{"formula": "Sn3ZnO4", "sg": "Amm2, orthorhombic", "case": "ultrathin sheet, 2 layers", "xc": "HSE06+D3", "remark": "doubtful", "ionisation energy [eV]": 4.59}
{"formula": "Mg2AgO6I", "sg": "R3, rhombohedral", "case": "neutral silver-site vacancy (V_Ag), 40-atom cell", "xc": "TM", "net magnetic moment of the simulation cell (spin only) [μB]": 1, "max. atomic spin moment ms [μB]": 0.159}
{"formula": "Ba2As", "sg": "I4/mmm", "case": "(100) surface, 7.4 Å film", "xc": "PBEsol", "work function [eV]": 2.54}
{"formula": "B20 NiSi", "sg": "P213", "case": "Cd substituting for Si, 1 in 16", "xc": "HISS", "near-Fermi-level density of states (DOS, window half-width ≈ 0.4 eV) [states/eV per atom]": 0.206}
{"formula": "(100)-oriented Y2Ge3N4O3 surface", "sg": "P-42_1m, tetragonal", "case": "7.8 Å film", "xc": "HSEsol", "ionisation energy [eV]": 5.28}
{"formula": "CsAsF4", "sg": "C2", "xc": "PET-MAD-S 1.6 (machine-learned potential)", "bulk modulus [GPa]": 18}
{"formula": "Hf2S", "sg": "P6_3/mmc, hexagonal", "case": "vanadium incorporated on the hafnium sublattice, 1 in 16", "xc": "r2SCAN", "near-Fermi-level density of states (DOS, window half-width ≈ 0.4 eV) [states/eV per atom]": 0.407, "spin polarization around the Fermi energy [%]": 15.33, "net magnetic moment of the simulation cell (spin only) [μB]": 2.155, "max. atomic spin moment ms [μB]": 2.077}
{"formula": "RbZnP", "sg": "P-6m2", "case": "(11-20) surface, 8.1 Å film", "xc": "PBEsol", "E_surf [J/m2]": 0.48}
{"formula": "Ti2PtNiSi2", "sg": "R3m, rhombohedral", "case": "neutral titanium-site vacancy (V_Ti) (10-fold site), 24-atom cell, from the pure elements", "xc": "r2SCAN", "energy of formation [eV]": 4.79}
{"formula": "Mg3Y3Rh2Zn", "sg": "P31m, trigonal", "case": "lutetium incorporated on the yttrium sublattice (Lu_Y), 1 in 9", "xc": "HSE06", "remark": "doubtful: it includes the strain energy of another functional's geometry", "energy of substitution [eV]": 0.05}
{"formula": "Pt2SnBi", "case": "(001) film, about 15 Å thick ({10-10} on the underlying hexagonal axes), with Sb for the outermost Bi", "xc": "r2SCAN", "remark": "doubtful", "near-Fermi-level density of states (DOS, window half-width ≈ 0.2 eV) [states/eV per atom]": 0.430}
{"formula": "CaAg2In", "sg": "Fm-3m", "case": "(110) surface, 4.9 Å film", "xc": "HSEsol", "near-Fermi-level density of states (DOS, window half-width ≈ 0.2 eV) [states/eV per atom]": 0.393}
{"formula": "(100)-oriented Ta2NbSi2 surface", "sg": "P4/mbm, tetragonal", "case": "10.0 Å film", "xc": "MS-B86bl", "work function [eV]": 4.33}
{"formula": "InSbTe2S", "sg": "Cm, monoclinic", "xc": "SCAN+rVV10", "ΔEf [eV per atom]": -0.27}
{"formula": "(11-20)-oriented Ag2Cu2In surface", "sg": "R-3m, rhombohedral", "case": "10.1 Å film", "xc": "r2SCAN", "mean nearest-neighbour (NN) spacing [angstrom]": 2.579, "z_max − z_min of the slab's atomic positions [angstrom]": 10.39, "shortest nearest-neighbor distance [angstrom]": 2.360}
{"formula": "LaRhAsO", "sg": "P4/nmm, tetragonal", "xc": "PBEsol", "remark": "without LO-TO splitting", "highest Γ-point phonon frequency [1/cm]": 419}
{"formula": "Mo2Ir3Co3", "sg": "Pm, monoclinic", "xc": "PBEsol", "near-Fermi-level density of states (DOS, window half-width ≈ 0.4 eV) [states/eV per atom]": 0.829, "spin polarization around the Fermi energy [%]": 3.37, "max. atomic spin moment ms [μB]": 0.623}
{"formula": "MnIr3Al2", "sg": "P-3m1, trigonal", "xc": "LDA", "magnetic moment [μB per atom]": 0.67}
{"formula": "(001)-oriented Zr2NiCu surface", "sg": "P2_1/m, monoclinic", "case": "5.9 Å film", "xc": "r2SCAN+rVV10+SOC", "remark": "doubtful: it includes the strain energy of another functional's geometry", "E_surf [J/m2]": 2.35}
{"formula": "Ca3Mg2In2", "sg": "Immm", "case": "(001) surface, 10.5 Å film", "xc": "BLYP", "calculated Eg [eV]": 0.00}
{"formula": "La2IrAu3Ga4", "sg": "P-4m2, tetragonal", "case": "neutral gold-site vacancy (V_Au) (5-fold site), 30-atom cell, from the pure elements", "xc": "BEEF-vdW", "remark": "doubtful: it includes the strain energy of another functional's geometry", "energy of formation [eV]": 1.12}
{"formula": "(010)-oriented K2ZrF6 surface", "sg": "C2/c, monoclinic", "case": "11.4 Å film", "xc": "HISS", "calculated Eg [eV]": 8.97}
{"formula": "TiTa2W4", "sg": "C2/m, monoclinic", "xc": "r2SCAN", "mean atomic volume [Å3/atom]": 16.5}
{"formula": "RhCoNiAl3", "sg": "P4mm, tetragonal", "case": "platinum incorporated on the rhodium sublattice (Pt_Rh), 1 in 4", "xc": "SevenNet-l3i5 (machine-learned potential)", "energy of substitution [eV]": 0.09}
{"formula": "Ti2MoMn3", "case": "slab cut parallel to the (110) plane, about 8 Å thick, with Re for the outermost Mn", "xc": "HSE06", "calculated Eg [eV]": 0.00}
{"formula": "(11-20)-oriented Ti4C2PSe surface", "sg": "P-6m2, hexagonal", "case": "4.8 Å film", "xc": "PET-OMAD-S (machine-learned potential)", "E_surf [J/m2]": 2.44}
{"formula": "Hf3In", "sg": "P63/mmc", "xc": "HSE06", "near-Fermi-level density of states (DOS, window half-width ≈ 0.4 eV) [states/eV per atom]": 0.547}
{"formula": "Fe2Pd8Al", "sg": "C2/m", "case": "(100) surface, 19.8 Å film", "xc": "r2SCAN", "magnetic moment [μB per atom]": 0.76}
{"formula": "(100)-oriented Al3AsSb2 surface", "sg": "I-4m2, tetragonal", "case": "8.5 Å film", "xc": "PET-OMAD-S (machine-learned potential)", "E_surf [J/m2]": 0.62}
{"formula": "Ba2Pd6AlB", "sg": "C2/m, monoclinic", "case": "neutral barium-site vacancy (V_Ba), 30-atom cell", "xc": "HSE06", "near-Fermi-level density of states (DOS, window half-width ≈ 0.4 eV) [states/eV per atom]": 0.283}
{"formula": "(10-10)-oriented PtTe surface", "sg": "P6_3/mmc, hexagonal", "case": "3.7 Å film", "xc": "r2SCAN", "near-Fermi-level density of states (DOS, window half-width ≈ 0.2 eV) [states/eV per atom]": 0.331}
{"formula": "(100)-oriented Cs2CuAuBr6 surface", "sg": "I4/mmm, tetragonal", "case": "15.1 Å film", "xc": "PBEsol", "calculated direct band gap [eV]": 0.763}